We ran r²SCAN on Hf2NiSn (P21/m) and found that its average volume per atom is 19.4 Å3/atom.
When FrBe2F5 (#5) is calculated with r²SCAN, the average volume per atom is 16.3 Å3/atom.
We ran r2SCAN+U on Sr3ScV2O9 (#164) and found that its average volume per atom is 11.9 Å3/atom.
When CaMnB4 (#55) is calculated with r²SCAN, the average volume per atom is 9.7 Å3/atom.
When Sr6CdHf(BO3)6 (#148) is calculated with r²SCAN, the average volume per atom is 12.6 Å3/atom.
When Sr4Au3Bi (I4/mmm) is calculated with r²SCAN, the average volume per atom is 29.7 Å3/atom.
When KErTe4 (#125) is calculated with r2SCAN+rVV10, the average volume per atom is 33.0 Å3/atom.
We ran r²SCAN on Ru5Al6 (#71) and found that its average volume per atom is 14.2 Å3/atom.
We ran r2SCAN+U on KMoO(PO4)Cl (#129) and found that its average volume per atom is 17.0 Å3/atom.
When MgPdCuGa (#216) is calculated with r²SCAN, the average volume per atom is 14.4 Å3/atom.
When D022 vanadium trialuminide (#139) is calculated with r²SCAN, the average volume per atom is 14.4 Å3/atom.
When Ba6RhP2Cl3 (#12) is calculated with r2SCAN+rVV10, the average volume per atom is 33.9 Å3/atom.